compound; space group; method; result
Sc-Pd-Al compound Sc2PdAl8; P4/mmm, tetragonal; r2SCAN; "G-modulus 70.3 GPa; modulus of elasticity in tension 171 GPa; Poisson's ratio (μ) 0.21; volumetric mass density 3.63 g cm⁻³; bulk modulus of elasticity 99.6 GPa; elastic anisotropy (universal index) 0.12"
Cu8Y6P8O3; C222, orthorhombic; r2SCAN; "mean Bader charge on yttrium atoms 1.94 e; mean Bader charge on copper atoms 0.17 e; mean Bader charge on phosphorus atoms -1.09 e; mean Bader charge on oxygen atoms -1.44 e"
potassium radium hydride (K4RaH6); Cmcm, orthorhombic; r2SCAN; "potassium 3p occupation number per atom 6.0; band center ε_3p − E_VBM of occupied K states -12.95 eV; hydrogen 1s occupation number per atom 1.6; band center ε_1s − E_VBM of occupied H states -0.51 eV"
scandium rhodium gallium germanide (Sc3RhGa3Ge2); P-62m, hexagonal; r2SCAN; "Sc-3d N(EF) per eV per Sc atom 0.49; Rh-4d N(EF) per eV per Rh atom 0.19; Ga-4s N(EF) per eV per Ga atom 0.009; Ga-4p N(EF) per eV per Ga atom 0.12; Ge-4s N(EF) per eV per Ge atom 0.011; Ge-4p N(EF) per eV per Ge atom 0.058"
lanthanum yttrium phosphide (La2YP2); P4/mbm, tetragonal; r2SCAN+rVV10; "interband part of Im ε(ω) at a photon energy of 3 eV 13; interband part of Im ε(ω) at a photon energy of 5 eV 8.2"
lanthanum yttrium antimonide (LaY2Sb3); P-3m1, trigonal; r2SCAN+rVV10; N(EF) with SOC 0.12 per eV per atom
Hf-Nb-Ru compound Hf5NbRu4; P4/mmm, tetragonal; r2SCAN; "interband part of Im ε(ω) at a photon energy of 3 eV 16; interband part of Im ε(ω) at a photon energy of 5 eV 13"
C13H17ClN2O3S; P-1, triclinic; r2SCAN+rVV10; CBM effective mass 16.00 m_0
thallium titanium selenide (TlTi5Se8); C2/m, monoclinic; r2SCAN; "interband part of Im ε(ω) at a photon energy of 0.5 eV 32; interband part of Im ε(ω) at a photon energy of 0.75 eV 16; interband part of Im ε(ω) at a photon energy of 1 eV 12; interband part of Im ε(ω) at a photon energy of 1.25 eV 7.6; interband part of Im ε(ω) at a photon energy of 1.5 eV 6.5; interband part of Im ε(ω) at a photon energy of 2 eV 7.7"
TaCaBO5; C2/c, monoclinic; r2SCAN; "Vzz(Ca) 6.97 ×10²¹ V/m²; (Vxx − Vyy)/Vzz at the Ca site 0.86; Ca quadrupolar coupling magnitude 6.87 MHz; highest Ca NQR frequency 1.36 MHz; Vzz(Ta) -26.5 ×10²¹ V/m²; (Vxx − Vyy)/Vzz at the Ta site 0.85"
lanthanum iridium germanide (La3Ir2Ge7); Cmmm, orthorhombic; r2SCAN; ΔHf -0.75 eV atom⁻¹
Li2O2; P-62m; r2SCAN; "DOS effective mass md* of the conduction band 3.1 m_0; effective density of states in the conduction band at 300 K 1.4e+20 cm^-3; ΔE to next CB 0.07 eV; effective hole mass 2.3 m_0; DOS effective mass m*_DOS (holes) 3.9 m_0; hole effective density of states (Nv) at 300 K 1.9e+20 cm^-3"